Sn on Al's site in wurtzite AlN (P63mc) (charge +1) was studied in DFT-HSE06, where its distance from Sn to N (the 3 nearest N) equals 2.02 Å, its stretching force constant between Sn and N (the 3 nearest N) equals 14.3 eV/Å², its distance from Sn to N (the 4th nearest N) equals 2.04 Å and its stretching force constant between Sn and N (the 4th nearest N) equals 12.3 eV/Å². Within DFT-r2SCAN, substitutional Sn on the Si site in beta-Si3N4 (zero net charge) is found to have a distance from Sn to N (the 3 nearest N) of 1.97 Å, a stretching force constant between Sn and N (the 3 nearest N) of 18.2 eV/Å², a distance from Sn to N (the 4th nearest N) of 1.98 Å and a stretching force constant between Sn and N (the 4th nearest N) of 16.8 eV/Å².